Calculated properties

encounter complex for gas-phase conversion of WOCl4 and AlH(CH3)2 into WH(O)Cl3 and Al(CH3)2Cl by ligand exchange, singlet spin state | PW6B95-D3(BJ)//ωB97X-D3(BJ) (remark: not checked against measurements) | relative enthalpy ΔH at 298 K (isolated reactants taken as zero): -107.6 kJ mol⁻¹
exit-channel complex of the gas-phase SiH2I2 + Al(CH3)3 → SiHI2CH3 + AlH(CH3)2 ligand exchange, singlet spin state | r²SCAN-D4//ωB97X-D3(BJ) (remark: not checked against measurements) | relative enthalpy ΔH at 298 K (isolated reactants taken as zero): -43.6 kJ mol⁻¹
reactant complex of the gas-phase ligand exchange Co(tmeda)Cl2 + AlH3 → CoH(tmeda)Cl + AlH2Cl, quartet; tmeda: tetramethylethylenediamine | r²SCAN-D4//ωB97X-D3(BJ) (remark: not checked against measurements) | relative enthalpy ΔH at 298 K (isolated reactants taken as zero): -101.8 kJ mol⁻¹
reactant complex of the gas-phase reaction Si(CH3)3(N(CH3)2) + HOSiH2OSiH2OH → Si(CH3)3(OSiH2OSiH2OH) + HN(CH3)2, singlet; path: proton relay through the neighboring OH; second reactant: a molecular model of a pair of neighbouring silanols; surface modeled: silica | PBE0-D3(BJ)//ωB97X-D3(BJ) (remark: not checked against measurements) | relative enthalpy ΔH at 298 K (isolated reactants taken as zero): -53.9 kJ mol⁻¹
pre-reaction complex of the gas-phase ligand exchange Zn(CH3)2 + SiH3N(CH3)2 → Zn(N(CH3)2)(CH3) + SiH3CH3, singlet spin state | PBE0-D3(BJ)//ωB97X-D3(BJ) (remark: not checked against measurements) | relative enthalpy ΔH at 298 K (isolated reactants taken as zero): -25.6 kJ mol⁻¹
exit-channel complex of the gas-phase Co(CH2CHCH2)(CO)3 + AlH3 → CoH(CO)3 + AlH2(CH2CHCH2) ligand exchange, singlet spin state | PBE0-D3(BJ)//ωB97X-D3(BJ) (remark: not checked against measurements) | relative enthalpy ΔH at 298 K (isolated reactants taken as zero): -103.0 kJ mol⁻¹
product complex of the gas-phase reaction CoCp2 + Si(OH)4 → Co(OSi(OH)3)Cp + CpH, doublet; second reactant: a molecular model of a silanol, in a model with no Si-H; surface modeled: silica | PW6B95-D3(BJ)//ωB97X-D3(BJ) (remark: not checked against measurements) | relative enthalpy ΔH at 298 K (isolated reactants taken as zero): 35.4 kJ mol⁻¹
an intermediate of the gas-phase ligand exchange AlF3 + TiCl4 → AlClF2 + TiCl3F, singlet, with both the old and the new bonds | PW6B95-D3(BJ)//ωB97X-D3(BJ) (remark: not checked against measurements) | relative enthalpy ΔH at 298 K (isolated reactants taken as zero): -93.4 kJ mol⁻¹